Calculated properties

formula & symmetry & system & method & remark & result \\
\hline
HfZrO$_{4}$ & P-1, triclinic & Ti$_{\mathrm{i}}$ center, alloy with an ordered atomic arrangement & DD-RSH-CAM & a lower state may be missing; less sure for a partly filled d or f shell; this method missed its lab check & E(4+/3+) - E$_{VBM}$ 2.93 eV; E$_{CBM}$ - E(4+/3+) 3.59 eV; E(3+/2+) - E$_{VBM}$ 3.99 eV; E$_{CBM}$ - E(3+/2+) 2.53 eV; E(2+/+) - E$_{VBM}$ 4.85 eV; E$_{CBM}$ - E(2+/+) 1.67 eV \\
additional Sb atom in carbon-doped oxide (SiCOH) with one methyl per Si atom & - & ground-state site in each structural model, averaged over models & DD-PBE0 on r2SCAN geometries & not checked against measurements; the glass is a bond-switching model & E(2+/+) - E$_{VBM}$ 2.29 eV; E(+/0) - E$_{VBM}$ 4.30 eV; E(0/−) - E$_{VBM}$ 6.76 eV \\
baddeleyite-type HfO$_{2}$ & - & As$_{\mathrm{O}}$ center, 4-fold Hf-coordinated O site, mean distance 2.20 Å, total magnetic moment 0 μB for q = +3 and 1 μB for q = +2, metastable configuration for q = +2 & HSE06 & it has rearranged away from the named sites; one charge is never the lowest (negative U) & E(3+/2+) - E$_{VBM}$ 3.81 eV; E$_{CBM}$ - E(3+/2+) 1.91 eV \\
rutile GeO2 & P42/mnm & C on O's site & HSE06 & the host's gap may be too narrow & E(0/−) - E$_{VBM}$ 2.12 eV; E$_{CBM}$ - E(0/−) 1.69 eV \\
rhombohedral BaTiO$_{3}$ & - & In$_{\mathrm{Ba}}$ center & r2SCAN with HSE06 band edges & a charge may not be stable; the host's gap is unsure; this method missed its lab check & E(+/0) - E$_{VBM}$ 2.61 eV; E$_{CBM}$ - E(+/0) 1.35 eV; E(0/−) - E$_{VBM}$ 2.85 eV; E$_{CBM}$ - E(0/−) 1.10 eV \\
Cl_ad on free-standing ML 2H-MoSe$_{2}$ & - & - & r2SCAN+rVV10 & such values missed their lab check & E(+/0) - E$_{VBM}$ 0.00 eV; E$_{CBM}$ - E(+/0) 1.57 eV; absolute (+1/0) transition level (vacuum level = 0) -5.58 eV; E(0/−) - E$_{VBM}$ 0.74 eV; E$_{CBM}$ - E(0/−) 0.83 eV; absolute (0/-1) transition level (vacuum level = 0) -4.84 eV \\
in-layer selenium interstitial in freestanding single-layer 2H-WSe$_{2}$ biaxially stretched by 2% & - & - & r2SCAN+rVV10 & such values missed their lab check & E(2+/+) - E$_{VBM}$ -0.33 eV; E$_{CBM}$ - E(2+/+) 1.79 eV; absolute (+2/+1) transition level (vacuum level = 0) -5.77 eV \\
GeSi$_{3}$ & P-4m2, tetragonal & Re$_{\mathrm{Ge}}$ center, alloy with an ordered atomic arrangement & r2SCAN with HSE06 band edges & spin-orbit coupling matters here, and is left out; less sure for a partly filled d or f shell; this method missed its lab check & E(0/−) - E$_{VBM}$ 0.34 eV; E$_{CBM}$ - E(0/−) 0.59 eV \\
zinc-blende GaSb & F-43m, cubic & Zr$_{\mathrm{Ga}}$ center & r2SCAN+rVV10 with HSE06 band edges & an unsure finite-size correction; spin-orbit coupling matters here, and is left out; less sure for a partly filled d or f shell; this method missed its lab check & E(+/0) - E$_{VBM}$ 0.39 eV; E$_{CBM}$ - E(+/0) 0.49 eV; E(0/−) - E$_{VBM}$ 0.71 eV; E$_{CBM}$ - E(0/−) 0.17 eV \\
alpha-Al$_{2}$O$_{3}$ & - & Br$_{\mathrm{O}}$ center & r2SCAN with HSE06 band edges & an unsure finite-size correction; the carriers may be the host's own; a charge may not be stable; the host's gap may be too narrow; this method missed its lab check & E(3+/2+) - E$_{VBM}$ 0.47 eV; E$_{CBM}$ - E(3+/2+) 7.64 eV \\
β-Si$_{3}$N$_{4}$ & P6$_{3}$/m, hexagonal & B$_{\mathrm{N}}$ center, 2c Wyckoff site, 3 Si neighbors, mean distance 1.73 Å & r2SCAN with HSE06 band edges & the host's gap may be too narrow & E(2+/+) - E$_{VBM}$ 0.39 eV; E$_{CBM}$ - E(2+/+) 5.38 eV; E(+/0) - E$_{VBM}$ 1.00 eV; E$_{CBM}$ - E(+/0) 4.77 eV; E(0/−) - E$_{VBM}$ 3.58 eV; E$_{CBM}$ - E(0/−) 2.19 eV \\
diamond cubic Si & Fd-3m, cubic & nearest-neighbor V$_{\mathrm{Si}}$–Ge$_{\mathrm{Si}}$ pair, spin magnetic moments of 1 and 0 μB in charge states -1 and -2, respectively, metastable in charge state -1 & DD-r2SCAN & - & E(−/2−) - E$_{VBM}$ 1.01 eV; E$_{CBM}$ - E(−/2−) 0.14 eV \\